Within rev-vdW-DF2, tungsten ditelluride (P-6m2) ((0001) in-plane biaxial strain of -1%) is found to have an average electron effective mass of 0.43 mₑ. IAtCl2 (P-1) was studied in MVS (remark: doubtful), where its average electron effective mass equals 0.97 mₑ. Within r2SCAN+D3(BJ), In2SSeTe (Pm) is found to have an average electron effective mass of 0.15 mₑ. Na2H4InO4Br (P4/nmm) was studied in r2SCAN meta-GGA, where its average electron effective mass equals 0.43 mₑ. Within SCAN, CuNaH2S2 (Pm) is found to have an average electron effective mass of 0.35 mₑ. Within HSE06 hybrid DFT, TiHfCa2O6 (I4/m) (pressurized to 1.5 GPa) (remark: doubtful) is found to have an average electron effective mass of 0.91 mₑ. Within revTPSS, SnCa4GeTe6 (C2/m) (remark: doubtful) is found to have an average electron effective mass of 0.13 mₑ. Within vdW-DF, alpha-nitrogen (N) is found to have an average electron effective mass of 1.93 mₑ. Within mBEEF, CuSiO3 (Pmma) (-2.4% biaxial strain in the (001) plane) (remark: not the ground state; doubtful) is found to have an average electron effective mass of 2.28 mₑ. Within r2SCAN+D3(BJ), C6Cl2N2S4 (P21/c) (-1.2% biaxial strain in the (001) plane) is found to have an average electron effective mass of 1.44 mₑ. Within DFT (PBEsol), Cs3RhF6 (C2/m) (+2% uniaxial strain along [010], other dimensions held) (remark: doubtful) is found to have an average electron effective mass of 2.23 mₑ. Within HSE06 hybrid DFT, ZrAl4GeS10 (Amm2) (remark: doubtful) is found to have an average electron effective mass of 0.87 mₑ. W4SeTe7 (Pm) was studied in vdW-DF-cx, where its average electron effective mass equals 0.61 mₑ. KCdFBrCl (P1) was studied in AM05, where its average electron effective mass equals 0.47 mₑ. Zn7CdTe8 (R3m) was studied in DFT (PBEsol), where its average electron effective mass equals 0.08 mₑ. Within MS-PBEl, PbSrCu2Lu2S6 (Amm2) (remark: doubtful) is found to have an average electron effective mass of 0.68 mₑ.